Calculated properties

GaBN2 [Pna21]
functional: DFT (PBE)
calculated band gap E_g: 3.9 eV

K5Ni2Sn6As6 [P3m1]
functional: r2SCAN meta-GGA
calculated band gap E_g: 0.0 eV

CuZnSiB3S8 [No. 81]
functional: r2SCAN meta-GGA
calculated band gap E_g: 2.6 eV

ScCoSn intermetallic [No. 62]
functional: r2SCAN meta-GGA
calculated band gap E_g: 0.0 eV